Simulation summary

Within PBEsol on HSE06 geometries, a Zn vacancy adjacent to a S substitutional on O in OZn (charge -1, spin 1/2, about Cs symmetry, nucleus: Zn with 3 O at 1.94 to 1.96 Å and 1 S at 2.31 Å, 2.31 Å from the atom with the most spin) (remark: this charge is never the stable one; the isotropic part lacks core polarization) is found to have an isotropic hyperfine coupling constant of ⁶⁷Zn of -3.64 MHz and an axial component (A∥ − A_iso)/2 of the ⁶⁷Zn hyperfine tensor of 1.96 MHz. A Zn-on-Ga antisite adjacent to a Li substitutional on Zn in GaInO₄Zn (space group P2/m, No. 10) (Ga and Zn ordered in rows, charge +1, spin 3/2, about C1 symmetry, nucleus: Zn with 4 O at 1.94 to 1.98 Å, 6.26 Å from the atom with the most spin) was studied in DD-PBE0 on HSE06 geometries (remark: the isotropic part lacks core polarization), where its isotropic hyperfine coupling constant of ⁶⁷Zn equals -8.66 MHz and its axial component (A∥ − A_iso)/2 of the ⁶⁷Zn hyperfine tensor equals 1.04 MHz.